{"compound": "BaCuP", "space_group": "P63/mmc", "system": "(10-12) surface", "method": "r2SCAN meta-GGA", "adsorption energy E_ads of N at the r2SCAN level [eV]": 0.55}
{"compound": "Tc3P (technetium phosphide)", "space_group": "I-4", "system": "(001) facet, slab: large", "method": "r2SCAN meta-GGA", "adsorption energy E_ads of N at the r2SCAN level [eV]": -1.44, "adsorption energy E_ads of O at the r2SCAN level [eV]": -1.25, "r2SCAN-calculated ΔΔE_ads(N − O) [eV]": -0.19}
{"compound": "CoNi2OsRhIr2Pt3(001) slab", "space_group": "P4mm", "system": "slab: large", "method": "r2SCAN meta-GGA", "adsorption energy E_ads of N at the r2SCAN level [eV]": -0.58, "adsorption energy E_ads of O at the r2SCAN level [eV]": 0.06, "r2SCAN-calculated ΔΔE_ads(N − O) [eV]": -0.64}
{"compound": "VMn5RhIr5Pd(001) slab", "space_group": "I4mm", "system": "slab: large", "method": "r2SCAN meta-GGA", "adsorption energy E_ads of N at the r2SCAN level [eV]": -1.08, "adsorption energy E_ads of O at the r2SCAN level [eV]": 0.46, "r2SCAN-calculated ΔΔE_ads(N − O) [eV]": -1.54}
{"compound": "MnFe2Al2", "space_group": "Cmmm", "system": "(100) surface, slab: large", "method": "r2SCAN meta-GGA", "adsorption energy E_ads of N at the r2SCAN level [eV]": -1.54, "adsorption energy E_ads of O at the r2SCAN level [eV]": -1.23, "r2SCAN-calculated ΔΔE_ads(N − O) [eV]": -0.31}
{"compound": "Tc3Si (technetium silicide)", "space_group": "C2/m", "system": "(10-2) facet, slab: large", "method": "r2SCAN meta-GGA", "adsorption energy E_ads of N at the r2SCAN level [eV]": -1.77, "adsorption energy E_ads of O at the r2SCAN level [eV]": -1.31, "r2SCAN-calculated ΔΔE_ads(N − O) [eV]": -0.46}
{"compound": "BaCuSi (barium copper silicide)", "space_group": "P213", "system": "(201) facet", "method": "r2SCAN meta-GGA", "adsorption energy E_ads of N at the r2SCAN level [eV]": -0.84}
{"compound": "half-Heusler TiFeSb(110) slab", "system": "slab: large", "method": "r2SCAN meta-GGA", "adsorption energy E_ads of N at the r2SCAN level [eV]": -1.67}
{"compound": "intermetallic CoIr2Zn(0001) slab", "space_group": "P-6m2", "system": "slab: large", "method": "r2SCAN meta-GGA", "adsorption energy E_ads of N at the r2SCAN level [eV]": -0.29, "adsorption energy E_ads of O at the r2SCAN level [eV]": 0.24, "r2SCAN-calculated ΔΔE_ads(N − O) [eV]": -0.53}
{"compound": "intermetallic Mn5RhIr4Pd(001) slab", "space_group": "I4mm", "system": "slab: large", "method": "r2SCAN meta-GGA", "adsorption energy E_ads of N at the r2SCAN level [eV]": -0.86, "adsorption energy E_ads of O at the r2SCAN level [eV]": 0.23, "r2SCAN-calculated ΔΔE_ads(N − O) [eV]": -1.09}
{"compound": "YNi3Cu2", "space_group": "P6/mmm", "system": "slab: large", "method": "r2SCAN meta-GGA", "remark": "−1.49 eV and −1.18 eV on other faces", "adsorption energy E_ads of N at the r2SCAN level [eV]": -1.17}
{"compound": "CoNi2OsIr2Pt4(001) slab", "space_group": "P4/mmm", "system": "slab: large", "method": "r2SCAN meta-GGA", "adsorption energy E_ads of N at the r2SCAN level [eV]": -0.83}
{"compound": "intermetallic MnFeOsIr2(105) slab", "space_group": "I4mm", "system": "slab: large", "method": "r2SCAN meta-GGA", "adsorption energy E_ads of N at the r2SCAN level [eV]": -0.42, "adsorption energy E_ads of O at the r2SCAN level [eV]": -0.57, "r2SCAN-calculated ΔΔE_ads(N − O) [eV]": 0.14}
{"compound": "Mn2Os3Si (manganese osmium silicide)", "space_group": "Immm", "system": "(010) facet, slab: large", "method": "r2SCAN meta-GGA", "adsorption energy E_ads of N at the r2SCAN level [eV]": -1.47, "adsorption energy E_ads of O at the r2SCAN level [eV]": -0.48, "r2SCAN-calculated ΔΔE_ads(N − O) [eV]": -1.00}
{"compound": "Fe3Al2", "space_group": "Pmmm", "system": "(101) surface, slab: large", "method": "r2SCAN meta-GGA", "adsorption energy E_ads of N at the r2SCAN level [eV]": -0.65, "adsorption energy E_ads of O at the r2SCAN level [eV]": -1.10, "r2SCAN-calculated ΔΔE_ads(N − O) [eV]": 0.45}
{"compound": "Co3Si (cobalt silicide)", "space_group": "Pmmm", "system": "(001) facet, slab: large", "method": "r2SCAN meta-GGA", "adsorption energy E_ads of N at the r2SCAN level [eV]": -0.85, "adsorption energy E_ads of O at the r2SCAN level [eV]": -0.25, "r2SCAN-calculated ΔΔE_ads(N − O) [eV]": -0.59}
{"compound": "intermetallic MgFeIr2(110) slab", "space_group": "Fm-3m", "system": "slab: large", "method": "r2SCAN meta-GGA", "adsorption energy E_ads of N at the r2SCAN level [eV]": -0.84, "adsorption energy E_ads of O at the r2SCAN level [eV]": -0.43, "r2SCAN-calculated ΔΔE_ads(N − O) [eV]": -0.41}
{"compound": "MnFeAl2", "space_group": "I4/mmm", "system": "(100) surface, slab: large", "method": "r2SCAN meta-GGA", "adsorption energy E_ads of N at the r2SCAN level [eV]": -1.41, "adsorption energy E_ads of O at the r2SCAN level [eV]": -1.30, "r2SCAN-calculated ΔΔE_ads(N − O) [eV]": -0.12}